Computed values

TiW [P4/nmm, tetragonal] by DFT-r2SCAN -> interband ε_2 at 0.5 eV 40, interband ε_2 at 0.75 eV 39, interband ε_2 at 1 eV 41, interband ε_2 at 1.25 eV 29, interband ε_2 at 1.5 eV 28, interband ε_2 at 2 eV 25